First-principles data

When the reaction Si(CH3)3(N(C(CH3)(NCH3))(CH3))* → Si(CH3)2(N(C(CH3)(NCH3))(CH3))* + CH3* on Ru(0001) is calculated with r²SCAN+rVV10//rev-vdW-DF2 (remark: the same calculation in rev-vdW-DF2 missed its lab check), the reaction barrier measured from the adsorbed reactant is 0.48 eV and the Ea,app (from the gas-phase reactant) is -1.97 eV.